Calculated properties

Formula  Space group  System  Functional  Remark  Principal ⁹¹Zr hyperfine value (smallest in size) [MHz]  Principal ⁹¹Zr hyperfine value (middle in size) [MHz]  Principal ⁹¹Zr hyperfine value (largest in size) [MHz]
monoclinic O$_2$Zr  #14  carbon–lanthanum defect pair (C$_{\mathrm{O}}$–La$_{\mathrm{Zr}}$), charge 0, spin 1/2, on the O site with 4 Zr at a mean 2.21 Å, about C1 symmetry, nucleus: Zr with 6 O at 2.02 to 2.39 Å and 1 C at 2.15 Å, 2.15 Å from the atom with the most spin  hybrid DFT (HSE06)  the isotropic part is numerically unsure by about 3 MHz; the isotropic part lacks core polarization  7.24  11.0  11.5
ordered Hf$_{0.5}$Zr$_{0.5}$O$_2$  #7  gallium–lanthanum defect pair (Ga$_{\mathrm{Hf}}$–La$_{\mathrm{Zr}}$), polar orthorhombic phase, Hf and Zr in alternate (001) planes, charge -1, spin 1/2, about C1 symmetry, nucleus: Zr with 7 O at 2.05 to 2.30 Å, 2.15 Å from the atom with the most spin  hybrid DFT (HSE06)  this charge is never the stable one; the isotropic part is numerically unsure by about 3 MHz; the isotropic part lacks core polarization  13.7  14.8  15.3